Calculated properties

formula  case  functional  remark  result
amorphous In-Ga-Zn-O (In:Ga:Zn = 1:4:1)  Ga atom (bonded to 5 O; 3.23 Å from the defect) at interstitial H (charge +1; as a hydroxyl; nearest metals Zn at 2.4 Å, In at 2.7 Å, In at 2.8 Å, Zn at 2.9 Å and Ga at 3.2 Å)  HSE06 on r²SCAN geometries  such values missed their lab check; a learned potential made the glass  ⁷¹Ga C_Q 11.4 MHz
amorphous Ga-Zn-O with Ga:Zn = 5:1  Ga atom (bonded to 4 O and 1 H; to 4 O without the defect; 1.79 Å from the defect) at an O vacancy holding one H (charge -1; as H on metal; the missing O was bonded to 2 Ga and 1 Zn; nearest metals Ga at 1.6 Å, Ga at 1.6 Å, Zn at 2.3 Å, Ga at 2.9 Å and Ga at 3.1 Å)  r²SCAN  such values missed their lab check; a learned potential made the glass; metals trap two of the electrons  ⁷¹Ga C_Q -17.5 MHz; quadrupolar asymmetry parameter ηQ 0.75
amorphous In-Ga-O with In:Ga = 1:5  Ga atom (bonded to 5 O at 1.84 to 2.05 Å), quenched sample no. 8, free of defects  r²SCAN with semicore states  such values missed their lab check; a learned potential made the glass  ⁷¹Ga C_Q -13.0 MHz
amorphous Ga-Zn-O with Ga:Zn = 2:1  Ga atom (bonded to 4 O; 3.98 Å from the defect) at interstitial H (charge -1; as a hydroxyl; nearest metals Ga at 2.4 Å, Ga at 2.4 Å, Ga at 2.6 Å, Ga at 2.9 Å and Ga at 3.0 Å)  r²SCAN  such values missed their lab check; a learned potential made the glass; metals trap two of the electrons; includes a lasting rearrangement of the glass  ⁷¹Ga C_Q -15.6 MHz; quadrupolar asymmetry parameter ηQ 0.71
amorphous In-Ga-Zn-O (In:Ga:Zn = 1:2:1)  Ga atom (bonded to 4 O; 3.21 Å from the defect) at an O vacancy holding two H (charge +2; as one H on metal and a hydroxyl; the missing O was bonded to 2 In, 1 Ga and 1 Zn; nearest metals Zn at 2.0 Å, In at 2.2 Å, In at 2.3 Å, Ga at 2.5 Å and In at 3.4 Å)  r²SCAN  such values missed their lab check; a learned potential made the glass  ⁷¹Ga C_Q 13.7 MHz; quadrupolar asymmetry parameter ηQ 0.46
amorphous In-Ga-Zn-O (In:Ga:Zn = 2:3:1)  Ga atom (bonded to 4 O; 3.17 Å from the defect) at interstitial H (charge -1; as a hydroxyl; nearest metals Ga at 2.3 Å, In at 2.7 Å, In at 2.8 Å, In at 3.1 Å and Ga at 3.2 Å)  r²SCAN  such values missed their lab check; a learned potential made the glass; it may ionize in a larger cell; metals trap two of the electrons, and in HSE06 such forms are almost never as stable as charge +1  ⁷¹Ga C_Q -24.1 MHz; quadrupolar asymmetry parameter ηQ 0.29
a-InGaZnO4  Ga atom (bonded to 4 O; 3.10 Å from the defect) at an O vacancy holding one H (charge -1; as H on metal; the missing O was bonded to 1 In, 1 Ga and 1 Zn; nearest metals Zn at 1.7 Å, In at 1.9 Å, Ga at 2.3 Å, Ga at 2.6 Å and Ga at 3.1 Å)  HSE06 on r²SCAN geometries  such values missed their lab check; a learned potential made the glass; it may ionize in a larger cell; metals trap two of the electrons, and in HSE06 such forms are almost never as stable as charge +1  ⁷¹Ga C_Q -13.8 MHz
a-Ga2O3  Ga atom (bonded to 5 O at 1.87 to 2.05 Å) (the higher in coupling of 2 such), quenched sample no. 8, free of defects  r²SCAN with semicore states  such values missed their lab check; a learned potential made the glass; the sign means little, as η is near 1  ⁷¹Ga C_Q 13.3 MHz
amorphous In-Ga-Zn-O (In:Ga:Zn = 1:1:2)  Ga atom (bonded to 4 O; 3.08 Å from the defect) at interstitial H (charge +1; as a hydroxyl; nearest metals In at 2.7 Å, In at 2.8 Å, Zn at 2.9 Å, Zn at 2.9 Å and Ga at 3.1 Å)  HSE06 on r²SCAN geometries  such values missed their lab check; a learned potential made the glass  ⁷¹Ga C_Q -13.1 MHz
amorphous Ga-Zn oxide (Ga:Zn = 1:2)  Ga atom (bonded to 4 O; 3.06 Å from the defect) at an O vacancy (charge +2; the missing O was bonded to 3 Zn; nearest metals Zn at 1.8 Å, Zn at 1.9 Å, Ga at 3.0 Å, Ga at 3.1 Å and Ga at 3.2 Å)  r²SCAN  such values missed their lab check; a learned potential made the glass; includes a lasting rearrangement of the glass  ⁷¹Ga C_Q 11.4 MHz; quadrupolar asymmetry parameter ηQ 0.67
amorphous In-Ga-O with In:Ga = 2:1  Ga atom (bonded to 5 O at 1.89 to 2.07 Å), quenched sample no. 8, free of defects  r²SCAN with semicore states  such values missed their lab check; a learned potential made the glass  ⁷¹Ga C_Q -11.8 MHz
amorphous In-Ga-O with In:Ga = 1:2  Ga atom (neighbours O at 1.81, 1.83, 1.83 and 1.85 Å; nearest metal Ga at 2.99 Å; 2.44 Å from the defect) at interstitial H (charge +1; as a hydroxyl; nearest metals Ga at 2.4 Å, In at 2.6 Å, In at 2.7 Å, In at 3.0 Å and Ga at 3.1 Å)  LAK on r²SCAN geometries  such values missed their lab check; a learned potential made the glass  ⁷¹Ga C_Q -14.8 MHz; quadrupolar asymmetry parameter ηQ 0.53
amorphous Ga-Zn-O with Ga:Zn = 1:1  Ga atom (bonded to 4 O; 3.49 Å from the defect) at an O vacancy holding one H (charge +1; as H on metal; the missing O was bonded to 2 Ga and 1 Zn; nearest metals Ga at 1.6 Å, Ga at 2.0 Å, Zn at 2.5 Å, Zn at 3.1 Å and Zn at 3.3 Å)  LAK on r²SCAN geometries  such values missed their lab check; a learned potential made the glass  ⁷¹Ga C_Q -13.1 MHz
amorphous In-Ga-Zn-O (In:Ga:Zn = 2:1:3)  Ga atom (bonded to 4 O; 3.38 Å from the defect) at an O vacancy with one H 2.2 Å away (charge -1; as H on metal; the missing O was bonded to 1 Ga and 2 Zn; the metals nearest to the vacant site are In at 1.6 Å, In at 1.8 Å, Ga at 2.5 Å, Zn at 2.6 Å and Zn at 3.2 Å)  r²SCAN  such values missed their lab check; a learned potential made the glass; the structure isn't a minimum in HSE06; metals trap two of the electrons, and in HSE06 such forms are almost never as stable as charge +1; includes a lasting rearrangement of the glass  ⁷¹Ga C_Q 7.4 MHz; quadrupolar asymmetry parameter ηQ 0.48